r2SCAN molecular dynamics predicts that a recoiling Sb atom in Sb2Te3 (tetradymite structure, bonded to 6 Te, 140-atom cell at 0 K, at r2SCAN+rVV10's lattice, kicked along [-0.84 1 -0.16 -0.28], 14° from pointing at a bonded neighbour, on a line that passes 0.8 Å from the Te atom 3.1 Å ahead, one trajectory after a recoil of 10.9 eV) has a time at which the potential energy reaches its maximum of 188.2 fs, a distance between the recoiling atom and its original site at the time of maximum PE of 1.36 Å, a closest approach between any two antimony atoms in the cell of 3.31 Å, a shortest Sb-Te interatomic distance in the supercell during the trajectory of 2.11 Å and a closest approach between any two tellurium atoms in the cell of 2.39 Å.

r2SCAN molecular dynamics gives a recoiling N atom in BN (hexagonal BN structure, bonded to 3 B, 192-atom cell at 0 K, at r2SCAN+rVV10's lattice, kicked along [1 -0.55 -0.45 -0.43], 45° from pointing at a bonded neighbour, on a line that passes 0.6 Å from the N atom 5.0 Å ahead, one trajectory after a recoil of 24.8 eV) a time at which the potential energy reaches its maximum of 53.3 fs, a distance between the recoiling atom and its original site at the time of maximum PE of 2.69 Å, a closest approach between any two boron atoms in the cell of 2.02 Å, a shortest B-N interatomic distance in the supercell during the trajectory of 1.15 Å and a closest approach between any two nitrogen atoms in the cell of 1.39 Å.

r2SCAN molecular dynamics gives a knocked-on tungsten atom in tungsten(IV) selenide (2H polytype, 6-fold Se-coordinated, 150-atom supercell at 0 K, r2SCAN+rVV10 lattice constants, recoil along [-0.32 1 -0.68 -0.47], 16° from the nearest bond direction, impact parameter 0.7 Å to the Se atom 2.4 Å ahead, single trajectory at a 29.7 eV recoil) a time at which the potential energy reaches its maximum of 187.3 fs, a distance between the recoiling atom and its original site at the time of maximum PE of 3.96 Å, a closest approach between any two selenium atoms in the cell of 1.84 Å, a shortest Se-W interatomic distance in the supercell during the trajectory of 1.81 Å and a closest approach between any two tungsten atoms in the cell of 2.32 Å.

r2SCAN molecular dynamics gives a knocked-on gallium atom in gallium(III) antimonide [F$\bar{4}$3m] (6.91 eV PKA bonded to 4 Sb, 144-atom supercell, 0 K, recoil along [0.34 0.92 -1], 49° from the direction to a bonded neighbor, impact parameter 1.1 Å relative to the Ga atom 4.2 Å ahead, single trajectory) a time at which the potential energy reaches its maximum of 235.1 fs, a distance between the recoiling atom and its original site at the time of maximum PE of 4.14 Å, a closest approach between any two gallium atoms in the cell of 2.63 Å, a shortest Ga-Sb interatomic distance in the supercell during the trajectory of 2.23 Å and a closest approach between any two antimony atoms in the cell of 3.31 Å.